Simulation summary

With PBEsol+SOC, we obtain for the Cu3Au-type PtNi3 (111) surface (d_slab = 4.2 Å) a DOS near E_F (about ±0.2 eV) of 1.824 states/eV per atom, a largest local magnetic moment (spin contribution) of 0.708 Bohr magnetons and a largest magnitude of the atomic orbital moment μ_L of 0.113 Bohr magnetons.
With AM05, we obtain for a Sb-on-S substitution in ordered MgS0.2Se0.8 (space group Immm, #71) (1 of 7 replaced) a total magnetization of the cell of 1.002 Bohr magnetons and a largest local magnetic moment (spin contribution) of 0.230 Bohr magnetons.
Calculations on ordered TaW0.5Mo2.5N4 (space group P3m1, #156) with HSE12 yield a DOS near E_F (about ±0.4 eV) of 0.256 states/eV per atom.
With MACE-MPA-0 (machine-learned potential), we obtain for the Sc3Au2Cu (101) surface (space group P4/mmm, #123) (d_slab = 9.4 Å) a surface formation energy of 1.33 J m⁻².
With DFT-PBEsol, we obtain for the (110) surface of CdHg2Te3 (space group F222) (9.0 Å film) a DOS near E_F (about ±0.2 eV) of 0.212 states/eV per atom.
With r²SCAN+rVV10, we obtain for a Sn-on-In substitution (site 2 of 3) in In3P2As (space group P-4m2, #115) (1 of 24 replaced) a ΔE_sub of 1.27 eV.
With DFT (LDA), we obtain for Ca5Ag (space group P4/mmm, #123) a DOS near E_F (about ±0.2 eV) of 1.074 states/eV per atom.
Calculations on the Ti3In (100) surface (space group I4/mmm, #139) (d_slab = 6.0 Å) with vdW-DF3-opt2 yield a work function Φ of 4.12 eV.
With BLYP, we obtain for CaV3Sb4 (space group Fmmm, #69) a DOS near E_F (about ±0.4 eV) of 0.834 states/eV per atom.
With DFT-HSE06, we obtain for the (11-20) surface of Y2PtTe (space group R3m) (6.2 Å film) an electron affinity (EA) of 3.17 eV.
With vdW-DF2, we obtain for a Hg-on-Al substitution (site 1 of 3) in WAl5 (space group P6322, #182) (1 of 30 replaced) a DOS near E_F (about ±0.4 eV) of 0.215 states/eV per atom.
With HISS, we obtain for the Tl2Cu2SnSe4 (110) surface (space group Fmm2, #42) (d_slab = 4.0 Å) an electron affinity (EA) of 4.07 eV.
Calculations on ZnWN2 (space group P63/mmc, #194) with PET-OMat-S (machine-learned potential) yield an E_form of -0.29 eV/atom.
Calculations on a sheet of HfTeSe4 with DFT-PBEsol yield an ionization energy of 5.61 eV.
Calculations on the Zr2InN (001) surface (space group Cmcm, #63) (d_slab = 6.9 Å) with DFT-PBEsol yield a surface formation energy of 1.42 J m⁻².
With r²SCAN+rVV10, we obtain for a Ru-on-Rh substitution (site 1 of 2) in IrRh3 (space group I4/mmm, #139) (1 of 24 replaced) a DOS near E_F (about ±0.4 eV) of 1.130 states/eV per atom.
With HSE06+D3(BJ), we obtain for Nb3Mo9S6As2Se16 (space group P321) (middle pair) a DOS near E_F (about ±0.4 eV) of 0.320 states/eV per atom.
With DFT-PBEsol, we obtain for an In-on-Mg substitution in LiMgPdSn (space group F-43m, #216) (dopant: In, 25%) a DOS near E_F (about ±0.4 eV) of 0.239 states/eV per atom.
Calculations on Sn6AsP2Se6 (space group C2/m, #12) with rev-vdW-DF2 yield a P–neighbour distance averaged over the 6 closest atoms of 2.793 Å and an As–neighbour distance averaged over the 6 closest atoms of 2.844 Å.
Calculations on Sc4HfAl2 (space group R-3m, #166) with SevenNet-l3i5 (machine-learned potential) yield an atomic volume of 21.2 Å³/atom.
Calculations on neutral interstitial H in BaAlP2O8 (space group P-3m1, #164) (36-atom supercell, elemental reference states) with MACE-MPA-0 (machine-learned potential) yield an energy of formation of -1.76 eV.
With r²SCAN+rVV10, we obtain for the (101) surface of NiAu4Ag (space group P4/mmm) (11.1 Å film) a work function Φ of 5.02 eV.
With DFT-PBEsol, we obtain for a neutral vacancy on the As sublattice in Cs2AuAs (space group Cmcm, #63) (32 atoms per supercell) (remark: doubtful) a total magnetization of the cell of 0.500 Bohr magnetons and a largest local magnetic moment (spin contribution) of 0.021 Bohr magnetons.
With DFT-r2SCAN, we obtain for CaMgGa2Al (space group I-4m2, #119) an E_form of -0.42 eV/atom.
With DFT-r2SCAN, we obtain for orthorhombic Ti3Sn a DOS near E_F (about ±0.2 eV) of 0.882 states/eV per atom.
Calculations on a Ti-on-Ga substitution (site 2 of 2) in ordered AgCd0.5Zn1.5GaS4 (space group P1, #1) (1 of 4 replaced) with optPBE-vdW yield a total magnetization of the cell of 0.999 Bohr magnetons and a largest local magnetic moment (spin contribution) of 0.793 Bohr magnetons.
With SCAN+rVV10, we obtain for the SrMg4Ag2 (001) surface (space group P42/mnm, #136) (d_slab = 4.6 Å) (remark: doubtful) a work function Φ of 3.48 eV.
Calculations on a S-on-Si substitution in hexagonal chromium disilicide (1 of 18 replaced) with DFT-HSE06 yield a theoretical largest eigenvalue gap in the neighborhood of the Fermi level of 0.649 eV. In the lab, undoped CrSi2 (P6222) shows a band gap of 0.3 eV (approximate value).
Calculations on the ordered Hg0.75Zn0.25S (010) surface (space group Cm, #8) (d_slab = 10.1 Å) with DFT-HSE06 yield an electron affinity (EA) of 4.51 eV.
With DFT-r2SCAN, we obtain for a neutral vacancy on the In sublattice (site 1 of 4) in In4NP2As (space group Pm, #6) (32-atom supercell, elemental reference states) an energy of formation of 3.39 eV.
Calculations on Zr6N (space group P-31m) with DFT-r2SCAN yield a theoretical band gap of 0.00 eV.
Calculations on La4Zn3Ga (space group R-3m) with PET-OMat-S (machine-learned potential) yield an atomic volume of 26.7 Å³/atom.